Formula	System	Theory	Remark	Segregation energy from a substitutional site in bulk Cu (negative if bound) [eV]
Zr at the Σ9 symmetric tilt grain boundary with [1-10] tilt axis and (221) habit plane in fcc Cu	solute on the most highly compressed Cu site, 0.77 nm² of boundary per solute atom	r²SCAN	this method missed its lab check	-0.03